First-principles data

We ran PET-OMAD-S (machine-learned potential) on ordered Ta0.5Nb0.5Ru in P4/mmm, No. 123 and found that its lowest zone-center optical phonon frequency (negative if imaginary) is 111.7 cm⁻¹.
When Cd3SbCl3 in Pm is calculated with GGA-PBEsol, the volume per atom is 33.5 Å³ per atom.
When Cu4RuTi in F-43m, No. 216 is calculated with r²SCAN-L, the density of states within about 0.2 eV of the Fermi energy is 1.043 states/eV per atom.
We ran PET-MAD-S 1.6 (machine-learned potential) on ordered Si0.375Ge0.625 in R3m, No. 160 and found that its volume per atom is 21.8 Å³ per atom.
When ordered In0.75Al0.25P0.5Sb0.5 in Pmm2, No. 25 is calculated with PET-MAD-S 1.6 (machine-learned potential), the lowest zone-center optical phonon frequency (negative if imaginary) is 37.10 cm⁻¹, the directionally averaged lattice thermal conductivity κ_L at 300 K is 10.63 W/mK and the lattice thermal conductivity (κ_xx + κ_yy + κ_zz)/3 at 300 K with one isotope per element is 10.69 W/mK.
When Cu7Si in Fm-3m, No. 225 (uniaxial [110] strain of -0.5%) is calculated with PET-OMAD-S (machine-learned potential), the volume per atom is 11.4 Å³ per atom.
When CsLiTeCl6 in P312 (at 8 GPa) is calculated with GGA-PBEsol (remark: without LO-TO splitting), the highest Γ-point phonon frequency is 399 cm⁻¹.
When Ba2PI in R3m, No. 160 is calculated with r²SCAN+D3(BJ), the computed lowest direct band-gap energy E_dir is 1.694 eV.
When ordered ZnGe0.5Si0.5P2 in I-42m, No. 121 is calculated with r2SCAN meta-GGA, the volume per atom is 19.4 Å³ per atom.
We ran GGA-PBEsol on InLiP in P-3m1, No. 164 and found that its bulk modulus K is 51 GPa.
When La2Pd2PBiO2 in P4mm, No. 99 is calculated with HSE06 hybrid DFT, the E_f is -1.95 eV/atom.
When Mg3ZnO4 in Pmmm (+1.2% biaxial strain in the (001) plane) is calculated with rigid-ion Morse (force field), the volume per atom is 9.6 Å³ per atom.
We ran r2SCAN meta-GGA on ordered BaRh2GeAs0.5P0.5 in Amm2, No. 38 and found that its E_f is -0.94 eV/atom.
When CsRb2InBr3Cl in Pm (-1.6% biaxial strain in the (001) plane) is calculated with r2SCAN meta-GGA (remark: without LO-TO splitting), the highest Γ-point phonon frequency is 139 cm⁻¹.
We ran DFT-LDA on SnMo3S5Te3 in P3m1 (remark: doubtful) and found that its density of states within about 0.4 eV of the Fermi energy is 0.219 states/eV per atom.
When Ga2Ni2ScCa in P-3m1, No. 164 is calculated with HSE06 hybrid DFT (remark: without LO-TO splitting), the highest Γ-point phonon frequency is 248 cm⁻¹.
We ran HISS on In6P4AsSb in P3m1 and found that its computed lowest direct band-gap energy E_dir is 0.458 eV and its orientationally averaged effective hole mass (harmonic average) is 0.198 mₑ.
We ran PET-MAD-S 1.6 (machine-learned potential) on CdCa2Se2F2 in P-4m2, No. 115 and found that its second-order elastic constant C44 is 27.39 GPa, its Poisson's ratio (Voigt–Reuss–Hill average) is 0.286, its polycrystalline P-wave velocity is 4.623 km/s, its polycrystalline shear wave velocity is 2.529 km/s and its Debye temperature from elastic constants is 309.0 K.
We ran HISS on BaSr3AsBiO in I4mm and found that its second-order elastic constant C33 is 61.79 GPa, its second-order elastic constant C44 is 25.95 GPa, its highest zone-center phonon frequency of the computed cell is 304.1 cm⁻¹, its energy relative to the composition-weighted average of Sr4AsBiO and Ba4AsBiO in their I4mm forms is -11.97 meV per atom, its Poisson's ratio (Voigt–Reuss–Hill average) is 0.218 and its polycrystalline P-wave velocity is 3.853 km/s.
When La2PtNiB2N2 in P-4m2 is calculated with SevenNet-0 (machine-learned potential), the E_f is -1.08 eV/atom.
We ran GGA-PBEsol on AlNbHf2C4 in Pmmm, No. 47 and found that its density of states within about 0.2 eV of the Fermi energy is 0.140 states/eV per atom, its Voigt–Reuss–Hill shear modulus is 171.4 GPa, its E_VRH is 417.8 GPa, its Poisson's ratio (Voigt–Reuss–Hill average) is 0.219, its polycrystalline P-wave velocity is 7.053 km/s and its polycrystalline shear wave velocity is 4.232 km/s.
When Al5P4As in Imm2 is calculated with vdW-DF3-opt2, the computed band-gap energy is 1.40 eV.
We ran RS-DDH on BiCaAsO6 in P312, No. 149 (under biaxial strain of +1% in the (11-20) plane, other dimensions fixed) and found that its computed lowest direct band-gap energy E_dir is 4.037 eV.
We ran GGA-PBEsol on Hg2Cd5S6Se in Imm2, No. 44 (uniaxial [100] strain of +1%) and found that its lowest zone-center optical phonon frequency (negative if imaginary) is 21.26 cm⁻¹.
When CaMgPH in R-3m (+2% biaxial strain in the (11-20) plane) is calculated with r2SCAN meta-GGA, the volume per atom is 19.1 Å³ per atom.
When CuC2N3 in Cmcm, No. 63 is calculated with B3LYP, the computed band-gap energy is 4.20 eV.
When infinite-layer NiLaO2 is calculated with r²SCAN+rVV10, the volume per atom is 13.0 Å³ per atom.
We ran GGA-PBEsol on AlTa7 in Cmmm, No. 65 (remark: doubtful: the average over energy may be far from the value at the Fermi level itself, and can even change the other way) and found that its density of states within about 0.2 eV of the Fermi energy is 1.098 states/eV per atom.
When InAg2Ca in Fm-3m, No. 225 is calculated with r2SCAN meta-GGA, the lattice parameter a is 7.010 Å, the mass per unit volume is 7.146 g cm⁻³ and the average nearest-neighbour interatomic distance is 3.035 Å.
When CaNi2Ga in R-3m is calculated with HSE06 hybrid DFT (remark: doubtful: it includes the strain energy of another functional's geometry), the E_f is -0.37 eV/atom.
We ran WC on Cu3AuLi2 in P4/mmm, No. 123 and found that its density of states within about 0.2 eV of the Fermi energy is 0.302 states/eV per atom.
When ordered Hf0.5Zr0.5Au in P4mm, No. 99 is calculated with HSE06 hybrid DFT, the lowest zone-center optical phonon frequency (negative if imaginary) is 95.63 cm⁻¹.